DFT results

With r2SCAN, we obtain for orthorhombic V2MoO8 [Cmm2] (-2% (001) biaxial strain) (remark: without LO-TO splitting) a highest-frequency Γ mode without LO–TO splitting of 1045 1/cm.
Calculations on 1T-TaSe2 [P-3m1] (-1% uniaxial strain along [1-100]) with rev-vdW-DF2 (remark: without LO-TO splitting) yield a highest-frequency Γ mode without LO–TO splitting of 262 1/cm.
With r2SCAN, we obtain for trigonal In2GaN3 [P-3m1] (-1.5% strain applied along the [0001] axis) (remark: without LO-TO splitting) a highest-frequency Γ mode without LO–TO splitting of 593 1/cm.
With PBEsol, we obtain for tetragonal CsMg4PAs2 [P4/mmm] (+2% (100) biaxial strain) (remark: without LO-TO splitting) a highest-frequency Γ mode without LO–TO splitting of 312 1/cm.
Calculations on HfZrO4 [I-4m2] (at 7.5 GPa) with PBEsol (remark: without LO-TO splitting) yield a highest-frequency Γ mode without LO–TO splitting of 676 1/cm.
Calculations on tetragonal La2CdO2 [I4/mmm] (in the La2ZnO2 lattice) with PET-OMat-S (machine-learned potential) (remark: without LO-TO splitting) yield a highest-frequency Γ mode without LO–TO splitting of 384 1/cm.
Calculations on RbK3Na4S4 [I4mm] (+5.4% shear strain between [100] and [001]) with PBEsol (remark: without LO-TO splitting) yield a highest-frequency Γ mode without LO–TO splitting of 241 1/cm.
With PBEsol, we obtain for orthorhombic TiZn5 [Cmmm] (remark: without LO-TO splitting) a highest-frequency Γ mode without LO–TO splitting of 271 1/cm.
With rVV10, we obtain for orthorhombic Au2SnTe3 [Cmc2_1] (remark: doubtful: the cells may differ in a second way, such as a distortion that only some of them made, so their differences needn't come from the stated change; without LO-TO splitting) a highest-frequency Γ mode without LO–TO splitting of 162 1/cm.
With r2SCAN, we obtain for rhombohedral PbCdSe2 [R-3m] (-1% strain applied along the [0001] axis) (remark: without LO-TO splitting) a highest-frequency Γ mode without LO–TO splitting of 156 1/cm.
With HSE06, we obtain for AlInGaBAs4 [Pm] (at 6 GPa) (remark: without LO-TO splitting) a highest-frequency Γ mode without LO–TO splitting of 626 1/cm.
With HSEsol, we obtain for Al2In2PAsSb2 [Fmm2] (+2% uniaxial strain along [100], other dimensions held) (remark: without LO-TO splitting) a highest-frequency Γ mode without LO–TO splitting of 355 1/cm.